N-decorated As vacancy near the Al2O3 interface on the As-terminated In0.5Ga0.5As(001) surface, 1.1 Å below the upper Al2O3/As-terminated In0.5Ga0.5As(001) interface (interface 1), in the In0.5Ga0.5As by r2SCAN meta-GGA (remark: one site in one model; shallow levels aren't counted) → charge state stable throughout the band gap of In0.5Ga0.5As 0.00 e